DFT results

| Formula | Symmetry | Functional | Remark | Result |
|---|---|---|---|---|
| C2Cr2V | Cmcm, orthorhombic | GGA-PBEsol | - | density 6.64 g/cm³; energy above competing phases 87 meV/atom; states at Fermi level 0.70 per eV per atom |
| cubic NaF(100)/cubic BaO(100) junction | - | r²SCAN+rVV10 | - | work of separation 0.341 J/m²; shortest distance across 2.41 Å; interface dipole -0.0832 eV |
| Mg(BF4)2 | P4/nnc | r²SCAN | - | shear modulus 18 GPa; Young's modulus 47 GPa |
| a-Mg0.5Si0.5O1.09N0.27/4H-SiC interface | - | r²SCAN | a learned potential made the glass | insulator density 2.67 g/cm³; insulator's optical permittivity 2.71 |
| cubic LiZnP(110)/cubic BaSnO3(110) junction | - | r²SCAN+rVV10 | - | work of separation 1.37 J/m²; shortest distance across 1.91 Å; interface dipole -0.0877 eV |
| cubic Au(111)/trigonal SrMg2Sb2(0001) junction | - | r²SCAN+rVV10 | this method failed a lab check: work of separation | work of separation 1.37 J/m² |
| cubic SrF2(111)/tetragonal Ga2Te5(100) interface | - | r²SCAN+rVV10 with HSE06 band edges | - | valence offset (film less substrate) -3.59 eV; conduction offset (film less substrate) 3.99 eV |
| trigonal Sc2C(0001)/tetragonal Nb5Se4(110) junction | - | r²SCAN+rVV10 | - | work of separation 2.00 J/m²; shortest distance across 2.60 Å; contact potential 0.239 eV |